Simulation summary

| formula | system | functional | remark | pair potential V(r) at r = 2.4 Å [eV] | pair potential V(r) at r = 2.6 Å [eV] | pair potential V(r) at r = 2.8 Å [eV] |
|---|---|---|---|---|---|---|
| isolated system of one neutral rubidium atom and one neutral tungsten atom | lowest electronic state found, relative to the separated-atom limit | scalar-relativistic MP2 | not checked against measurements; lacks spin-orbit coupling, which matters here; less sure, as one determinant describes the pair poorly | 0.662 | -0.019 | -0.425 |